At the HSE06 level, a Ga dangling bond with three N back-bonds plus an added S atom near the interface between Si3N4 and the polar faces of GaN (d = 0.6 Å into GaN, interface 1: Ga-polar GaN(0001)/Si3N4) (remark: one site in one model; a lower structure may be missing; the passivant also bonds to other atoms; its rebonding leaves an atom further out short of a bond; this method missed its lab check) shows a +1/-1 trap level above the GaN valence band edge of 1.79 eV.
At the HISS level, the Ga_Si defect near the interface of SiO2 with the polar faces of GaN (depth 2.0 Å in a-SiO2 from interface 1 with the Ga face (0001) of GaN, site with 4 O neighbours) (remark: one site in one model; involves a charge at which the stack's own anions bond to each other; the same calculation in HSE06 missed its lab check) shows an effective electron correlation energy, U_eff, of the defect in charge state 0 of 0.61 eV.
According to r2SCAN+rVV10, a neutral Sn atom on In's site in clean InAs(110) (1.57 nm² cell) has an avg. Sn-host bond length (top atomic layer) of 2.66 Å, a ⟨d(Sn–host)⟩ for Sn in atomic layer 2 of 2.63 Å, a mean Sn–host bond length d_avg at a site in the third atomic layer of 2.66 Å, a mean host–Sn bond length, layer 4 of 2.67 Å and an average Sn–host bond length for Sn in the sixth atomic layer of 2.67 Å.
According to r²SCAN, an O atom (bonded to 1 In and 2 Ga; 3.94 Å from the defect) at interstitial H (charge -1; as a hydroxyl; nearest metals Ga at 2.4 Å, In at 2.5 Å, Ga at 2.7 Å, Zn at 2.7 Å and In at 2.7 Å) in amorphous multicomponent oxide with In, Ga and Zn cations in a mole ratio of 2:1:1 (remark: not checked against measurements; a learned potential made the glass; metals trap two of the electrons, and in HSE06 such forms are almost never as stable as charge +1; includes a lasting rearrangement of the glass; without the cell's charged background, about 0.2 eV higher per unit of positive charge; with the core hole its sign may differ) has an initial-state contribution to the O 1s binding energy shift from the average over O atoms in the defect-free film of 0.20 eV and an initial-state O 1s core-level binding energy shift relative to the same atom in the defect-free structure of 0.44 eV.
At the ωB97M-V//r2SCAN+rVV10 level, the reaction NH3(g) → NH2* + H* (dissociative adsorption; NH2 goes to the Ga atom and H to the N atom) at two bonded surface atoms (bare Ga and bare N) on bare GaN(10-10) with an in-plane strain of +1.5% (lateral cell area of 1.35 nm²) (remark: r2SCAN+rVV10 missed its lab check on barriers) shows an activation barrier relative to the adsorbed state of 0.89 eV, a transition-state energy relative to the separated reactants of -0.68 eV and an activation energy for the back reaction of 1.32 eV.
According to RPBE ΔSCF on r2SCAN+rVV10 geometries, a surface Ti atom (bonded to 3 N, and to N of the adsorbate; 0.7 Å above the adsorbate-free surface's top heavy atom) beside intact adsorbed NH2 on TiN(111), with a full layer of NH in the places of the next N (coverage 1.08 per nm²) (remark: its lab check passed, but had no case like this; an idealized termination; its calibration, in a metal, may not carry over; at best metastable, as a reacted form is lower; a bond of the surface opens) has a Ti 2p3/2 core-level binding energy relative to E_F (calibrated against one experimental peak) of 455.47 eV.
At the r2SCAN+rVV10 level, the etch step (*Si)2(*SiH)SiH + H(g) → (*Si)(*SiH)SiH2 + *Si• (H• breaking the Si-Si back bond; biaxially strained by -2%) on silicon (100) surface in the 2×1 reconstruction with one hydrogen atom at each end of every dimer (1.14 nm² slab model) shows a ZPE correction to ΔE_rxn (product relative to separated reactants) of 0.19 eV.
At the r²SCAN level, a Ga atom (bonded to 4 O; 3.74 Å from the defect) at an O vacancy with one H 2.4 Å away (charge -1; as H on metal; the missing O was bonded to 4 Zn; the metals nearest to the vacant site are Zn at 1.6 Å, Zn at 1.6 Å, Zn at 1.8 Å, Zn at 2.3 Å and Zn at 3.2 Å) in amorphous Ga-Zn oxide (Ga:Zn = 1:5) (remark: not checked against measurements; a learned potential made the glass; the structure isn't a minimum in HSE06; it may ionize in a larger cell; metals trap two of the electrons, and in HSE06 such forms are almost never as stable as charge +1; without the cell's charged background, about 0.2 eV higher per unit of positive charge; with the core hole its sign may differ) shows an initial-state contribution to the Ga 1s binding energy shift from the average over Ga atoms in the defect-free film of -0.16 eV and an initial-state Ga 1s core-level binding energy shift relative to the same atom in the defect-free structure of 0.10 eV.
At the r²SCAN level, Ag segregant at the Ti-terminated Ru(0001)/TiN(111) coincidence interface (solute occupying the most open Ru site, one per 1.01 nm², surface cells matched 16:13, rotated by 13.9°, TiN strained 0.3% and 0.3%) (remark: not checked against measurements; an idealized interface, with no sites tried inside the TiN) shows a solute binding energy relative to a substitutional site in bulk Ru, negative if bound of -0.71 eV.
According to PBEsol ΔSCF on HSE06 geometries, a Ga atom (bonded to 4 O at 1.81 to 1.89 Å; 1.8 Å from the defect's centre; 4.4 Å into the amorphous InGaZnO4 from the interface) at a Ga vacancy with added 3 H (charge 0; 3.0 Å into the amorphous InGaZnO4 from the interface) in a stack of a-SiO2/a-InGaZnO4 stack (remark: atoms' shifts narrowly missed their lab check; one small model of the interface; includes a wider rearrangement of the stack; an unsure alignment; atoms move off their sites) has a ΔBE(Ga 2p) vs. the interior mean of defect-free amorphous InGaZnO4 of 0.39 eV, a Ga 2p binding energy shift due to initial-state effects, relative to the line averaged over the interior of the amorphous InGaZnO4 before the defect is introduced of 0.32 eV and a Ga 2p binding energy shift arising from final-state effects, relative to the average line inside the amorphous InGaZnO4 in the absence of the defect of 0.07 eV.
At the r2SCAN+rVV10//rev-vdW-DF2 level, the reaction WCl6(g) + 3 chd(g) → W(s) + 3 C6H6(g) + 6 HCl(g) (chd: 1,3-cyclohexadiene) (remark: this method missed its lab check, putting depositions too far uphill) shows a reaction energy (electronic) of 0.76 eV, a reaction Gibbs energy at 200 °C with all gaseous species at partial pressures of 1 bar of -3.02 eV, a reaction Gibbs energy at 300 °C with all gaseous species at partial pressures of 1 bar of -3.68 eV and a reaction Gibbs energy at 400 °C with all gaseous species at partial pressures of 1 bar of -4.35 eV.
According to DD-RSH-CAM, C on Al's site in InAl3As4 [P-43m] (an ordered alloy) (remark: this method missed its lab check) has a highest stable charge state of 1 e.
At the r²SCAN level, interstitial H near the interface of ZrO2/SiO2 on Si(001) (0.7 Å into the amorphous SiO2 from interface 2, the first interface of SiO2 with ZrO2, bonded to 1 O at charge +1, bonded to 1 Zr at charge -1, Fermi level at the VBM of Si, against H2 molecules) (remark: one site in one model; not checked against measurements) shows a ΔH_f (q = +1) of -0.16 eV.
At the harmonic transition-state theory on r2SCAN+rVV10//rev-vdW-DF2 level, the dissociation of adsorbed N2O into adsorbed N2 and O on CO-precovered Mo(110) (10.7 CO per nm²) (lateral cell area: 1.12 nm²) (remark: the same calculation in rev-vdW-DF2 missed its lab check on clean surfaces' barriers; an adsorbed state may be short-lived; the layer rearranges into a higher form than its reference, and a lower one may exist) shows a log10(k_f/s⁻¹) at 200 °C of 11.2, a log10(k_f/s⁻¹) at 300 °C of 11.5 and a log10(k_f/s⁻¹) at 400 °C of 11.8.
According to PBE0-D3(BJ)//ωB97X-D3(BJ), the gas-phase protolysis Sc(Me-amd)Cp2 + N2H4 → Sc(NH2NH)Cp2 + HMe-amd (HMe-amd: N,N'-dimethylacetamidine, Me-amd: N,N'-dimethylacetamidinate) (remark: the same calculation in ωB97M-V missed its lab check on transition metals' reaction enthalpies) has a molar reaction enthalpy Δ_rH at T = 298 K of 66.6 kJ mol⁻¹.
According to HSE06 ΔSCF on r2SCAN+rVV10 geometries, a C atom (in C6H18HfN3; bonded to 3 H and N; one of 6 alike) of the adsorbed product of the step N-H* + Hf(NMe2)4 → N-Hf(NMe2)3* + HNMe2 on β-Si3N4(10-10) surface with 4.5 NH2 and 4.5 NH groups per nm² (adsorbed at a surface density of 0.76 × 10¹⁴ per cm²) (remark: not checked against measurements; the product may have lower forms) has a carbon 1s core-electron binding-energy shift relative to C bonded to 3 H and N in gaseous Hf(NMe2)4, averaged over 8 such atoms of -1.47 eV.
According to r²SCAN, substitutional Li on the Zr site in amorphous Ru50Zr50 (mean value over the sites sampled) (remark: not checked against measurements; a learned potential made the glass; only 1 site gave a value; sites were chosen for an easy hop of the host's atom) has an energy gained on bringing a Zr vacancy from far away to a neighbouring site of -0.07 eV.
According to transition-state theory on PBEsol with r2SCAN+rVV10's prefactor, a single Cr adatom at an A step (with a square microfacet) of Al(111) (remark: the same calculation in r2SCAN+rVV10 missed its lab check on barriers) has a hopping rate per path for step descent at 25 °C of 4300 s⁻¹, a hopping rate per path for step descent at 100 °C of 250000 s⁻¹, a hopping rate per path for step descent at 250 °C of 2.5e+07 s⁻¹ and a hopping rate per path for step descent at 400 °C of 3.3e+08 s⁻¹.
At the HSE06 level, a cobalt atom occupying a titanium lattice site in rutile TiO2 [P42/mnm] (total spin moment of 3 μB in the +2 charge state and 2 μB in the +1 charge state) (remark: the same atoms are lower as another defect; one charge is never the lowest (negative U); depends on the cell's size; the host itself traps this carrier about as well) shows a trap level E_t − E_v (2+/1+) of 0.52 eV and a trap depth E_c − E_t (2+/1+) of 2.90 eV.
At the rev-vdW-DF2//r2SCAN+rVV10 level, 4H-SiC(11-20) with 7.5 S per nm² adsorbed onto the initially bare surface (A = 1.07 nm² per surface cell) (remark: r2SCAN+rVV10 missed its lab check on level shifts) shows a change in the vacuum level from the unmodified surface, with potentials aligned deep in the slab of 0.21 eV.
According to ωB97M-V/SMD//B3LYP-D4, aqueous Si-N scission of Si(NHSiH3)2(NH2)-NHSiH3 (SiN cluster model) by 2 HF (3 extra explicit H2O, [preassociated etchant] = 1 M, associative mechanism) (remark: this method missed its lab check; ωB97M-V's Si-N barriers are far below those from measured etch rates) has a gas-phase electronic component of the free-energy barrier at 25 °C of 24.7 kJ mol⁻¹, a contribution of implicit solvation to the free energy of activation at 25 °C of 17.1 kJ mol⁻¹, a zero-point correction to the Gibbs free energy barrier at 25 °C of -6.8 kJ mol⁻¹, a finite-temperature enthalpy correction to the Gibbs free energy barrier (without ZPVE) at 25 °C of 0.1 kJ mol⁻¹ and an entropy correction (-TΔS) to the Gibbs activation energy at 25 °C of -0.8 kJ mol⁻¹.
According to r2SCAN+rVV10 on rev-vdW-DF2 geometries, an ordered monolayer of the amine C10H6F17N (R-NH2 → RNH2*, R = 1H,1H,2H,2H-perfluorodecyl) on bare WC(0001), ending in W (1-molecule cell, 2.73 molecules/nm²) (remark: this kind of calculation missed its lab check; such changes were mostly too negative) has a ΔWF upon coating of -1.33 eV.
According to rev-vdW-DF2, the dissociation of adsorbed Al(CH2CHCH2)I2 into adsorbed AlI2 and CH2CHCH2 on the Al-terminated NiAl(100) surface (remark: this method puts whole depositions too far uphill; an adsorbate has partly split) has a reaction energy with each species adsorbed separately of -0.32 eV.
According to HSE06, the complex formed by a missing oxygen atom and a phosphorus atom occupying a silicon lattice site in zircon-type HfSiO4 (charge 0, spin 1/2, about Cs symmetry, nucleus: P with 3 O at 1.61 to 1.64 Å, part of the defect, 3.06 Å from the atom with the most spin) (remark: this charge is never the stable one; the isotropic part lacks core polarization) has a weakest principal phosphorus-31 hyperfine coupling of 1093 MHz, a ³¹P A-tensor principal component of second-largest magnitude of 1120 MHz and a strongest principal phosphorus-31 hyperfine coupling of 1210 MHz.